Calculated properties

| Compound | Symmetry | Case | Functional | Remark | Result |
|---|---|---|---|---|---|
| trigonal ZrSnS2Se2 | P3m1 | +1.2% equibiaxial strain in (0001) | rev-vdW-DF2 | - | mean electron mass 0.44 m_e |
| monoclinic Fe-Co-Pt-Ni compound FeCo2Pt5Ni2 | P2/m | - | SevenNet-0 (machine-learned potential) | - | bulk modulus 223 GPa |
| orthorhombic Ti-Ta-Al compound Ti2TaAl3 | Cmmm | - | DFT-PBEsol | - | volume 15.9 Å³/atom |
| monoclinic Ga3AlN3Sb | Pm | - | WC | doubtful: it includes the strain energy of another functional's geometry | energy of formation -0.29 eV/atom |
| kotulskite (palladium monotelluride) | - | shear strain of +1.5% between the [1-100] and [0001] directions | DFT-r2SCAN | - | density of states within about 0.2 eV of the Fermi level 0.475 states/eV per atom; mean Fermi velocity 5.940 10⁵ m/s; energy relative to the unstrained cell 0.172 meV/atom; shear stress 0.231 GPa |
| Ga7N5P2 | R3m | - | DFT-PBEsol | - | volume 13.6 Å³/atom |
| NbMo2PtSe8 | P2/m | - | DFT (LDA) | doubtful: it includes the strain energy of another functional's geometry | energy of formation -0.42 eV/atom |
| orthorhombic ordered Ge0.5Sn0.25Si0.25O2 | Pmmm | -2% [001] uniaxial strain | evGW0@PBEsol | - | calculated band gap 4.29 eV |
| Cu2MoSe4 | I-42m | - | r2SCAN+rVV10 | - | onset of strong absorption (10 per μm) 1.630 eV; reflectance at 589 nm 34.39 %; refractive index at 589 nm 3.323; extinction coefficient at 589 nm 1.254; refractive index at 193 nm 1.613; extinction coefficient at 193 nm 0.988 |
| rhombohedral ZrTeBrI | R3m | - | HISS | - | calculated band gap 1.36 eV |
| orthorhombic Ta-Co compound Ta3Co | Cmcm | at the lattice parameters of Ta3Rh | DFT-PBEsol | - | density of states within about 0.2 eV of the Fermi level 0.929 states/eV per atom; spin polarisation near the Fermi level 23.45 %; largest spin moment on one atom 1.006 μB |
| trigonal SnPt3S4Se4 | P3m1 | under 0.5 GPa | SCAN+rVV10 | - | volume 20.8 Å³/atom |
| cubic Hf-Ir compound HfIr3 | Pm-3m | under 2 GPa | DFT-HSE06 | - | density of states within about 0.2 eV of the Fermi level 0.478 states/eV per atom; mean Fermi velocity 6.207 10⁵ m/s; shear modulus (Hill average) 196.8 GPa; Young's modulus (Hill average) 489.5 GPa; elastic constant C11 505.1 GPa; elastic constant C12 224.1 GPa |
| BaAg2ZnPb | Imm2 | - | WC | - | calculated band gap 0.00 eV |
| orthorhombic tantalum molybdenum telluride (TaMo3Te8) | Imm2 | - | rev-vdW-DF2 | - | density of states within about 0.4 eV of the Fermi level 0.390 states/eV per atom |
| rhombohedral Ag-Cu-Al compound AgCu2Al4 | R-3m | - | PET-OMat-S (machine-learned potential) | - | volume 16.9 Å³/atom |
| orthorhombic Ta-W compound Ta11W | Cmmm | +3% equibiaxial strain in (001) | BEEF-vdW | - | density of states within about 0.4 eV of the Fermi level 1.282 states/eV per atom |
| tetragonal Ir-Zn-Ga compound Ir4ZnGa3 | P4/mmm | - | SCAN+rVV10 | - | reflectance at 589 nm 46.19 %; refractive index at 589 nm 2.952; extinction coefficient at 589 nm 2.515; refractive index at 193 nm 2.556; extinction coefficient at 193 nm 1.579 |
| orthorhombic magnesium tetraboride | Pnma | +3.6% equibiaxial strain in (001) | mBJ | - | mean electron mass 0.47 m_e |
| triclinic ordered BaCu2SnSe0.5S2.5Te | P1 | - | DFT-r2SCAN | - | calculated band gap 0.82 eV |
| AuPb | P63/mmc | on the lattice of AuSn | WC | - | calculated band gap 0.00 eV |
| rhombohedral ordered PbS0.2Te0.8 | R-3m | +1.5% equibiaxial strain in (11-20) | DFT-PBEsol | - | hole mass (harmonic mean over directions) 0.116 m_e; energy relative to the unstrained cell 3.767 meV/atom; mean in-plane stress, positive in tension 1.254 GPa |
| tetragonal Cu3NS4 | I-42m | at the lattice parameters of Cu3BS4 | DFT-r2SCAN | - | mean distance to the nearest neighbour 2.054 Å; mean distance from the N site to its 4 nearest neighbours 1.932 Å |
| orthorhombic Ta-Mn-Ir compound TaMnIr2 | Pmmm | under 8 GPa | DFT-PBEsol | not the ground state | volume 13.8 Å³/atom |